DFT results

DFT (PBEsol) gives trigonal Ti10Sn7 intermetallic [P-31m] (remark: without LO-TO splitting) a highest-frequency Γ mode without LO–TO splitting of 297 cm-1.

DFT (PBEsol) gives tetragonal LaPtGa3 intermetallic [I4mm] (remark: without LO-TO splitting) a highest-frequency Γ mode without LO–TO splitting of 224 cm-1.

DFT (PBEsol) gives Pb4CdTe5 [C2/m] (remark: doubtful: it relaxed to a cell whose proportions differ from the given one's by over 8%; without LO-TO splitting) a highest-frequency Γ mode without LO–TO splitting of 119 cm-1.

DFT (PBEsol) predicts that tetragonal magnesium cadmium zinc selenide Mg2CdZn2Se5 [I-4m2] (remark: without LO-TO splitting) has a highest-frequency Γ mode without LO–TO splitting of 330 cm-1.

PET-OMAD-S (machine-learned potential) gives tetragonal Hf2ZnIn intermetallic [P4/mmm] (remark: without LO-TO splitting) a highest-frequency Γ mode without LO–TO splitting of 197 cm-1.

DFT (PBEsol) predicts that orthorhombic yttrium scandium nitride YSc2N3 [Cmcm] (remark: without LO-TO splitting) has a highest-frequency Γ mode without LO–TO splitting of 610 cm-1.

PET-MAD-S 1.6 (machine-learned potential) predicts that tetragonal BaIr4In6 intermetallic [I-42m] (remark: without LO-TO splitting) has a highest-frequency Γ mode without LO–TO splitting of 208 cm-1.

r2SCAN meta-GGA predicts that Pt4Ni3Ga [I4/mmm] (remark: doubtful; without LO-TO splitting) has a highest-frequency Γ mode without LO–TO splitting of 243 cm-1.

DFT (PBEsol) predicts that monoclinic GaAl2PSb2 [Cm] (remark: without LO-TO splitting) has a highest-frequency Γ mode without LO–TO splitting of 405 cm-1.

r2SCAN meta-GGA gives cubic CrIrAl2 intermetallic [Fm-3m] (remark: without LO-TO splitting) a highest-frequency Γ mode without LO–TO splitting of 338 cm-1.

PET-OMat-S (machine-learned potential) gives SrMgAg [P4/nmm] (remark: without LO-TO splitting) a highest-frequency Γ mode without LO–TO splitting of 209 cm-1.

EAM (force field) predicts that tetragonal Pt2NiCu3 intermetallic [I41/amd] (remark: without LO-TO splitting) has a highest-frequency Γ mode without LO–TO splitting of 266 cm-1.